A Zn atom (bonded to 5 O; 3.71 Å from the defect) at an O vacancy (charge 0; the missing O was bonded to 1 In and 2 Ga; nearest metals In at 1.6 Å, Ga at 1.6 Å, Ga at 2.5 Å, Ga at 3.3 Å and Ga at 3.6 Å) in amorphous InGaZnO4 with a low mass density of 4.75 g cm⁻³ was studied in r²SCAN (remark: such values missed their lab check; a learned potential made the glass; includes a lasting rearrangement of the glass), where its zinc-67 quadrupolar coupling C_Q equals 24.9 MHz and its EFG asymmetry parameter η equals 0.13.